Q: What does GGA-PBEsol give for ordered Ta₀.₇₅Nb₀.₂₅P (C2)?
A: The mixing energy relative to NbP and TaP in the I41md structure is -1.323 meV per atom.

Task: estimate the HSEsol result for ordered Ta₀.₂₅Nb₀.₇₅P (C2) (remark: doubtful: it includes the strain energy of another functional's geometry).
Answer: mixing energy relative to NbP and TaP in the I41md structure -1.422 meV per atom